MnPtCu$_2$ [No. 123] | PBEsol+DMFT | maximum PM-phase persistent d-shell moment: 3.814 μB | largest instantaneous d-shell magnetic moment: 3.917 μB
CaLaIrAu [No. 38] | PBEsol | ΔE$_f$: -0.6 eV/atom
NaAlS2 [R-3m] | mBJ | calculated energy gap: 3.7 eV
HfPd$_2$NiGe$_2$ [No. 115] | r²SCAN | N(E) within ~0.2 eV of E$_F$: 0.609 states/eV per atom